Calculated properties

crystal	symmetry	system	functional	remark	result
RuAl	No. 221	F_{i}, 1 bar F2 atmosphere, in the absence of compound formation	r2SCAN	not checked against measurements	common logarithm of the equilibrium F-to-host atom ratio in solid solution at 100 °C -15.7; common logarithm of the equilibrium F-to-host atom ratio in solid solution at 400 °C -10.3; common logarithm of the equilibrium F-to-host atom ratio in solid solution at 800 °C -7.7
OsAl	Pm-3m	interstitial F, under 1 bar of F2, if no compound forms	PBEsol on rescaled r2SCAN geometries	not checked against measurements	common logarithm of the equilibrium F-to-host atom ratio in solid solution at 100 °C -23.1; common logarithm of the equilibrium F-to-host atom ratio in solid solution at 400 °C -14.4; common logarithm of the equilibrium F-to-host atom ratio in solid solution at 800 °C -10.2
RuSi	No. 221	F_{i}, HF/H2 atmosphere at 1 bar per gas, in the absence of compound formation	r2SCAN	not checked against measurements	common logarithm of the equilibrium F-to-host atom ratio in solid solution at 100 °C -73.2; common logarithm of the equilibrium F-to-host atom ratio in solid solution at 400 °C -42.5; common logarithm of the equilibrium F-to-host atom ratio in solid solution at 800 °C -28.2
Ta	No. 229	F trapped at a vacancy, vacancies in thermal equilibrium, F2 partial pressure of 1 bar, neglecting compound formation	PBEsol on rescaled r2SCAN geometries	not checked against measurements; beyond the dilute limit, so only a formal value	common logarithm of the equilibrium F-to-host atom ratio in solid solution at 100 °C -0.7; common logarithm of the equilibrium F-to-host atom ratio in solid solution at 400 °C -1.8
Mo	No. 229	F_{i}, HF/H2 atmosphere at 1 bar per gas, in the absence of compound formation	r2SCAN	not checked against measurements	common logarithm of the equilibrium F-to-host atom ratio in solid solution at 100 °C -61.1; common logarithm of the equilibrium F-to-host atom ratio in solid solution at 400 °C -35.8; common logarithm of the equilibrium F-to-host atom ratio in solid solution at 800 °C -23.9
TiN	Fm-3m	interstitial F, under 1 bar each of HF and H2, if no compound forms	r2SCAN+rVV10 on rescaled r2SCAN geometries	not checked against measurements	common logarithm of the equilibrium F-to-host atom ratio in solid solution at 100 °C -74.0; common logarithm of the equilibrium F-to-host atom ratio in solid solution at 400 °C -43.3; common logarithm of the equilibrium F-to-host atom ratio in solid solution at 800 °C -29.1
NiAl	No. 221	F_{i}, HF/H2 atmosphere at 1 bar per gas, in the absence of compound formation	RPBE on rescaled r2SCAN geometries	not checked against measurements	common logarithm of the equilibrium F-to-host atom ratio in solid solution at 100 °C -45.0; common logarithm of the equilibrium F-to-host atom ratio in solid solution at 400 °C -26.6; common logarithm of the equilibrium F-to-host atom ratio in solid solution at 800 °C -18.0
Mo3Si	Pm-3n	interstitial F, under 1 bar of F2, if no compound forms	r2SCAN+rVV10 on rescaled r2SCAN geometries	not checked against measurements	common logarithm of the equilibrium F-to-host atom ratio in solid solution at 100 °C -30.3; common logarithm of the equilibrium F-to-host atom ratio in solid solution at 400 °C -18.5; common logarithm of the equilibrium F-to-host atom ratio in solid solution at 800 °C -13.0
NiSi	Pnma	interstitial F, under 1 bar each of HF and H2, if no compound forms	r2SCAN	not checked against measurements	common logarithm of the equilibrium F-to-host atom ratio in solid solution at 100 °C -49.4; common logarithm of the equilibrium F-to-host atom ratio in solid solution at 400 °C -29.3; common logarithm of the equilibrium F-to-host atom ratio in solid solution at 800 °C -19.9
RhAl	No. 221	F_{i}, 1 bar F2 atmosphere, in the absence of compound formation	PBEsol on rescaled r2SCAN geometries	not checked against measurements	common logarithm of the equilibrium F-to-host atom ratio in solid solution at 100 °C -19.0; common logarithm of the equilibrium F-to-host atom ratio in solid solution at 400 °C -12.4; common logarithm of the equilibrium F-to-host atom ratio in solid solution at 800 °C -9.2
Al	Fm-3m	F trapped at a vacancy, vacancies in equilibrium, under 1 bar of F2, if no compound forms	r2SCAN	not checked against measurements; beyond the dilute limit, so only a formal value	common logarithm of the equilibrium F-to-host atom ratio in solid solution at 100 °C 29.7; common logarithm of the equilibrium F-to-host atom ratio in solid solution at 400 °C 15.1; common logarithm of the equilibrium F-to-host atom ratio in solid solution at 800 °C 8.4
ZrN	No. 225	F_{i}, HF/H2 atmosphere at 1 bar per gas, in the absence of compound formation	r2SCAN+rVV10 on rescaled r2SCAN geometries	not checked against measurements	common logarithm of the equilibrium F-to-host atom ratio in solid solution at 100 °C -38.4; common logarithm of the equilibrium F-to-host atom ratio in solid solution at 400 °C -23.6; common logarithm of the equilibrium F-to-host atom ratio in solid solution at 800 °C -16.7
Ti	No. 194	F_{i}, HF/H2 atmosphere at 1 bar per gas, in the absence of compound formation	r2SCAN	not checked against measurements; beyond the dilute limit, so only a formal value	common logarithm of the equilibrium F-to-host atom ratio in solid solution at 100 °C 11.6; common logarithm of the equilibrium F-to-host atom ratio in solid solution at 400 °C 4.4; common logarithm of the equilibrium F-to-host atom ratio in solid solution at 800 °C 1.1
W	Im-3m	F trapped at a vacancy, vacancies in equilibrium, under 1 bar of F2, if no compound forms	r2SCAN	not checked against measurements	common logarithm of the equilibrium F-to-host atom ratio in solid solution at 100 °C -33.3; common logarithm of the equilibrium F-to-host atom ratio in solid solution at 400 °C -19.7; common logarithm of the equilibrium F-to-host atom ratio in solid solution at 800 °C -13.4
Pt	No. 225	F_{i}, HF/H2 atmosphere at 1 bar per gas, in the absence of compound formation	r2SCAN+rVV10 on rescaled r2SCAN geometries	not checked against measurements; run without spin, though r2SCAN would give the crystal moments	common logarithm of the equilibrium F-to-host atom ratio in solid solution at 100 °C -73.3; common logarithm of the equilibrium F-to-host atom ratio in solid solution at 400 °C -42.6; common logarithm of the equilibrium F-to-host atom ratio in solid solution at 800 °C -28.2
TaSi2	P6222	interstitial F, under 1 bar each of HF and H2, if no compound forms	PBEsol on rescaled r2SCAN geometries	not checked against measurements	common logarithm of the equilibrium F-to-host atom ratio in solid solution at 100 °C -56.1; common logarithm of the equilibrium F-to-host atom ratio in solid solution at 400 °C -33.1; common logarithm of the equilibrium F-to-host atom ratio in solid solution at 800 °C -22.3
Ni3Al	Pm-3m	interstitial F, under 1 bar each of HF and H2, if no compound forms	RPBE on rescaled r2SCAN geometries	not checked against measurements; run without spin, though r2SCAN would give the crystal moments	common logarithm of the equilibrium F-to-host atom ratio in solid solution at 100 °C -55.0; common logarithm of the equilibrium F-to-host atom ratio in solid solution at 400 °C -32.6; common logarithm of the equilibrium F-to-host atom ratio in solid solution at 800 °C -22.1
Rh	No. 225	F trapped at a vacancy, exposed to HF and H2 at 1 bar each, equilibrium vacancy population, compound formation suppressed	r2SCAN	not checked against measurements	common logarithm of the equilibrium F-to-host atom ratio in solid solution at 100 °C -52.2; common logarithm of the equilibrium F-to-host atom ratio in solid solution at 400 °C -30.0; common logarithm of the equilibrium F-to-host atom ratio in solid solution at 800 °C -19.7
Ta2N	No. 162	F_{i}, 1 bar F2 atmosphere, in the absence of compound formation	r2SCAN+rVV10 on rescaled r2SCAN geometries	not checked against measurements; beyond the dilute limit, so only a formal value	common logarithm of the equilibrium F-to-host atom ratio in solid solution at 100 °C 1.6; common logarithm of the equilibrium F-to-host atom ratio in solid solution at 400 °C -1.3